Calculated properties

Crystal & Symmetry & Method & Log moment slope with log volume & Hydrostatic bulk modulus [GPa] \\
\hline
Co2InGa & P4/mmm & r2SCAN & 2.79 & 132 \\